Calculated properties

1. bare Mo(110), surface Mo atom (bonded to H and 10 Mo, and to C and Hf of the adsorbate; 0.1 Å above the adsorbate-free surface's top heavy atom; one of 2 alike) beside reacted HfCp2Cl2 (split into C10H9ClHf (on Mo), H (on Mo) and Cl (on Mo)), coverage 0.89 per nm²: r2SCAN ΔSCF on r2SCAN+rVV10 geometries (remark: its lab check passed, but had no case like this; other products may be lower) Mo 3d5/2 core-level binding energy (CLBE, Fermi-level reference, aligned to one measured peak) 227.79 eV, Mo 3d5/2 chemical shift referenced to the substrate's own Mo 3d5/2 line -0.11 eV, Mo 3d5/2 XPS shift due to initial-state effects, measured from the substrate's own peak 0.00 eV, core-hole screening contribution to the Mo 3d5/2 BE shift relative to the substrate signal -0.11 eV